GaScSeTe2 (Cmc21); r2SCAN+rVV10; calculated bandgap energy: 0.83 eV
GdPaO4 (R-3m); r2SCAN; incompressibility: 199 GPa
Bi2LuV (P-3m1); r2SCAN+rVV10; enthalpy of formation: -0.44 eV atom⁻¹
LiMn2Pd3 (P2/m); r2SCAN; volume: 14.4 Å3/atom
NiPt5Sr3 (R-3m); r2SCAN; calculated bandgap energy: 0.00 eV
MoN8 (P4/mcc); r2SCAN; calculated bandgap energy: 0.00 eV
beta-In2Se3 (R-3m); r2SCAN+rVV10; crystal density: 6.10 g/cm³; cohesive energy per atom: 3.34 eV atom⁻¹; vs measured: In2Se3 (hexagonal): density 5.8 g/cm³ (298 K); In2Se3 (phase not stated): cohesive energy 3.05 eV per atom (heats of formation)
BeSe2Zn (Pca21); r2SCAN+rVV10; net spin moment: 0.00 μB per atom
CaCuMgSe4V (Pnma); r2SCAN; volume: 20.8 Å3/atom
N3Si2Y (Pnma); r2SCAN; volume: 13.4 Å3/atom
CuH6RaRh (P21/c); r2SCAN; calculated direct band gap: 0.79 eV
Ag3O4V (Pnma); r2SCAN; crystal density: 5.99 g/cm³; signed distance to the hull of all other phases (positive above): 36 meV/atom
B20 CoSi (P213), (210) surface, spin-unpolarized; r2SCAN; surface energy: 2.27 J/m^2
Cs2SrAu2Bi2 (I41/amd); r2SCAN+rVV10; volume: 38.8 Å3/atom
SbSn2Tl (Pmmn), (110) surface; r2SCAN+rVV10; WF: 4.29 eV
La4O12ReTi2 (R-3); r2SCAN+U; volume: 12.5 Å3/atom
Gd3Al5O12 (P-3m1); r2SCAN; energy gain ΔE of the spin-spiral (SS) state vs. the lowest collinear state: 0.7 meV per magnetic atom; twist rate of the spin spiral: 713 ° per nm; pitch length of the magnetic spiral: 5 Å; angular deviation δθ from collinearity for the nearest twisted spin pair in the magnetic spiral: 60 degrees
NbPt3 (Pm-3m); r2SCAN; incompressibility: 266 GPa
CLi4Mn4N2S (P4/mmm); r2SCAN; crystal density: 3.86 g/cm³; cohesive energy per atom: 3.86 eV atom⁻¹
B4HfMn (P6/mmm); r2SCAN; enthalpy of formation: -0.68 eV atom⁻¹
IrReTi2 (Fm-3m), double counting: fixed, bands: r2scan, kelvin: 600; r2SCAN+DMFT at 600 K with a fixed double counting, paramagnetic; DMFT gap in the paramagnetic phase: 0.0 eV; DMFT mass enhancement 1/Z: 1.05; largest long-lived local moment of the paramagnet along a single axis from dynamical mean-field theory: 0.00 μ_B
Be8C3MgN2 (P-3m1); r2SCAN; incompressibility: 200 GPa
Co2La (I41/amd), (112) surface; r2SCAN; WF: 3.32 eV
As4CdCu3 (I-42m), (301) surface; r2SCAN+rVV10; WF: 4.57 eV